P for Si in the film (site 2, with 2 Ti and 4 Si as neighbours) at a contact of amorphous Ti0.50Si0.50 on Si, sample 8 by HSE06 (VASP, unrelaxed, k points: 2) => ΔE<sub>seg</sub> (bulk reference) -0.28 eV, change in electron Schottky barrier height -0.140 eV
a-Ti<sub>0.33</sub>(Si,Ge)0.67/Si<sub>0.5</sub>Ge<sub>0.5</sub> (contact sample 2, dopant: P on Ge, plane 4, site 4, NN: 1 Ge, 3 Si) by HSE06 + spin-orbit coupling => ΔE<sub>seg</sub> (bulk reference) -0.66 eV, change in electron Schottky barrier height -0.964 eV
B for Si in plane 2 (site 4, with 3 Ti and 3 Si as neighbours) at a contact of amorphous Ti0.50Si0.50 on Si, sample 14 by HSE06 + spin-orbit coupling => ΔE<sub>seg</sub> (bulk reference) -0.75 eV, change in electron Schottky barrier height 0.216 eV
Sn-doped a-Ti<sub>0.50</sub>Si<sub>0.50</sub>/Si contact (sample 15, dopant on Si site 7 in the film, coordination 7 Ti + 1 Si) by HSE06 + spin-orbit coupling => ΔE<sub>seg</sub> (bulk reference) -0.29 eV, change in electron Schottky barrier height -0.034 eV